[r2SCAN+rVV10] AgAu5Si [P4/mmm] (remark: doubtful): mean density of states in a window of roughly ±0.2 eV centred on EF = 0.317 states/eV per atom
[r2SCAN] CaAuZn2Si [I4mm]: mean density of states in a window of roughly ±0.2 eV centred on EF = 0.289 states/eV per atom
[HSE06] RhPt2Ga2 [P-3m1]: mean density of states in a window of roughly ±0.2 eV centred on EF = 0.159 states/eV per atom, VRH shear modulus G = 70.27 GPa, E_Hill = 187.2 GPa, C11 = 282.7 GPa, C12 = 138.2 GPa, C13 = 135.8 GPa
[optB88-vdW] MoWSiGe3 [Cm], uniaxial strain ε = -1% along [100]: mean density of states in a window of roughly ±0.2 eV centred on EF = 0.179 states/eV per atom